First-principles data

Compound; Case; Functional; Remark; Charge-state +1 formation energy (EF at the VB maximum) [eV]; Charge-state 0 formation energy (EF at the VB maximum) [eV]; Charge-state -1 formation energy (EF at the VB maximum) [eV]; Midgap formation energy [eV]
wurtzite ZnO; Zn-site Pd, dopant-favourable growth limit, (Δμ_Pd, Δμ_Zn) = (-0.08, -2.18) eV with respect to the elements; r2SCAN with HSE06 band edges; not checked against measurements; 0.77; 2.21; 4.67; 2.04